Calculated properties

When RbPrS2 (space group R-3m, No. 166) is calculated with PBEsol+U+SOC, the magnetization M is 0.48 μ_B/atom.